First-principles data

With B3LYP-D4/C-PCM, we obtain for the first transition state in the aqueous cleavage of the Si-N bond of Si(NH2)3-NHSiH3 (a cluster model of silicon nitride) by NH2OH (by its O) (3 further explicit waters, etchant at 1 mol/L, associative path; at this point: Si-O forms and H transfer) a Si-N distance (bond to the leaving group) of 1.704 Å, a magnitude of the imaginary frequency of 63 cm-1, a Si-O distance (forming bond) of 2.686 Å and an angle between the forming bond and the bond to the leaving group of 76 degrees.

With r2SCAN, we obtain for an In atom (neighbours O at 2.03, 2.07, 2.16, 2.19 and 2.21 Å; nearest metal Ga at 2.96 Å; 2.46 Å from the defect) at an O vacancy (charge +1; the missing O was bonded to 4 In; nearest metals In at 2.1 Å, In at 2.2 Å, In at 2.4 Å, In at 2.5 Å and Ga at 3.4 Å) in amorphous In-Ga-O with In:Ga = 2:1 (remark: not checked against measurements; a learned potential made the glass; it may ionize in a larger cell; this method's Ga and In couplings were 30 to 70% too small in two measured radicals; the isotropic part lacks core polarization; this form is never the stable one in HSE06) an isotropic ¹¹⁵In hyperfine coupling of 229 MHz, a principal ¹¹⁵In hyperfine value (smallest in size) of 224 MHz, a principal ¹¹⁵In hyperfine value (middle in size) of 225 MHz and a principal ¹¹⁵In hyperfine value (largest in size) of 238 MHz.